Rh(211) with adsorbed N$_2$
functional: rev-vdW-DF2
smallest bond length between N of the adsorbate and Rh of the surface: 1.94 Å
internal N-N bond length of the adsorbate: 1.12 Å